DFT results

Task: estimate the r2SCAN result for Ti diffusion along the Σ9 (114)[1-10] symmetric tilt grain boundary in bcc W (remark: this method missed its lab check).
Answer: migration energy of the Ti–vacancy pair on W sites along [1-10] 2.57 eV, migration energy of the Ti–vacancy pair on W sites along [22-1] 2.70 eV, titanium interstitial or interstitialcy migration barrier in the [1-10] direction 1.52 eV and titanium interstitial or interstitialcy migration barrier in the [22-1] direction 2.43 eV